We ran PET-OMat-S (machine-learned potential) on Ag₃Zn₈ (space group #12) and found that its V/N is 15.6 Å3/atom.

When Ca2SnN2 (space group C2/m) is calculated with PBEsol, the V/N is 16.4 Å3/atom.

We ran r²SCAN on ZrWMn₄ (space group #216) and found that its V/N is 13.1 Å3/atom.

We ran r²SCAN on K₄InBrCl₄ (space group #8) and found that its V/N is 32.3 Å3/atom.